Computed values

According to r²SCAN, intermetallic Co2NiGa3 in No. 11 has a density of 9.03 g/cm³, a cohesive energy of 4.02 eV/atom and a states at Fermi level of 0.291 per eV per atom.

At the r²SCAN level, NaReN2 (sodium rhenium nitride) in No. 194 shows a bulk modulus of 196 GPa.

According to r²SCAN, a (11-20)-oriented Si3BC3P surface in No. 156 has a work function of 4.99 eV.

At the HSE level, −1% strained Si(111) with a mixed 2:1 H/SiH3 termination shows an electron affinity of 3.89 eV.